- Ag₃SbS₄ (#121), conduction electrons: HSE06 + spin-orbit coupling highest power factor over relaxation time (300 K) 1.6 ×10¹⁰ W/(m K² s), highest power factor over relaxation time (600 K) 5.2 ×10¹⁰ W/(m K² s), highest power factor over relaxation time (900 K) 13 ×10¹⁰ W/(m K² s)
- Ga₂AlTe₃ (#12): r2SCAN+rVV10 and r2SCAN hole Frohlich coupling 0.396, hole polaron binding 11 meV, hole polaron mass 0.43 m_e, mean longitudinal polar phonon 26 meV
- SrCaCr₂O₈ (#119), at a temperature of 300 K: r²SCAN frequency below which heat is carried (50%) 55 cm-1, frequency below which heat is carried (90%) 151 cm-1
- Zn₃Al₂SeS₅ (#146), conduction electrons: r2SCAN + spin-orbit coupling highest power factor over relaxation time (300 K) 12 ×10¹⁰ W/(m K² s), highest power factor over relaxation time (600 K) 32 ×10¹⁰ W/(m K² s), highest power factor over relaxation time (900 K) 48 ×10¹⁰ W/(m K² s)